Calculated properties

Formula	System	Functional	Remark	Result
hydroxylated monoclinic HfO2(-111), with 2.3 terminal OH, 2.3 bridging OH and 2.3 H2O per nm²	reaction O-H* + AlMe2(OiPr) → O-AlMe(OiPr)* + CH4 (first ligand exchange), 1.31 nm² cell	rev-vdW-DF2//r2SCAN+rVV10	not checked against measurements	E_rxn (separated products vs. separated reactants) -3.60 eV; overall reaction energy at the best site found, separated reactants to separated products -3.60 eV; E_rxn with the gaseous product still adsorbed, relative to the separated reactants -3.79 eV; desorption energy of the gas-phase product 0.20 eV
RuCl4* + AlCl2* -> AlCl3* + RuCl3* on Al/Ru-terminated RuAl (110)	-	r2SCAN+rVV10//rev-vdW-DF2	this method puts whole depositions too far uphill; the slab's lower magnetic state isn't used	ΔE of reaction with adsorbates at infinite separation 0.26 eV
bare RuO2(110)	reaction AlMe3 → AlMe2* + Me* (dissociative adsorption), 1.18 nm² cell	RPBE//r2SCAN+rVV10	not checked against measurements; its electronic state is in doubt; r2SCAN+rVV10's magnetism here may be an artefact	E_rxn (product vs. separated reactants) -1.29 eV; reaction energy at the most stable site found, from separated reactants to product -2.15 eV
H/Si(111) at a coverage of one H on every top-layer Si atom	etch step (*Si)3SiH + OH(g) → (*Si)3Si• + H2O(g) (OH• taking H), 1.15 nm² cell	r2SCAN+rVV10	not checked against measurements	energy of reaction for infinitely separated reactants and products -1.75 eV; energy of reaction from infinitely separated reactants to surface-bound products prior to desorption -1.90 eV; desorption energy E_des of the volatile product 0.14 eV